Computed values

PBEsol ΔSCF on r2SCAN+rVV10 geometries run on bare TiN(100), surface Ti atom (bonded to H and 5 N; 0.1 Å above the adsorbate-free surface's top heavy atom) beside reacted HCl (split into Cl (on Ti) and H (on Ti)), coverage 0.86 per nm² (remark: its lab check passed, but had no case like this; other products may be lower) finished: Ti 2p3/2 relative binding energy (substrate line set to zero) = 0.14 eV
PBEsol ΔSCF on r2SCAN+rVV10 geometries run on bare C54-TiSi2(001), surface Ti atom (bonded to 8 Si, and to F of the adsorbate; level with the adsorbate-free surface's top heavy atom) beside intact adsorbed CHF3, coverage 0.64 per nm² (remark: its lab check passed, but had no case like this; the thin slab distorts; the surface is metastable, as it has a lower form) finished: Ti 2p3/2 relative binding energy (substrate line set to zero) = 0.52 eV